Calculated properties

| Crystal | Space group | Case | Functional | Remark | ¹⁷O nuclear quadrupole coupling e²Qq/h [MHz] | Local spin population from Voronoi analysis [electrons] |
|---|---|---|---|---|---|---|
| α-quartz SiO2 | P3221 | F on O's site next to interstitial F, charge -1, spin 1/2, about C1 symmetry, nucleus: O with 2 Si at 1.60 to 1.69 Å, 3.41 Å from the atom with the most spin | r²SCAN on HSE06 geometries | this charge is never the stable one | -5.46 | 0.023 |
| monoclinic HfO2 | P21/c | interstitial Mo, charge -3, spin 1/2, about C1 symmetry, nucleus: O with 3 Hf at 2.05 to 2.10 Å, 2.97 Å from the atom with the most spin | r²SCAN on HSE06 geometries | this charge is never the stable one | 0.76 | 0.074 |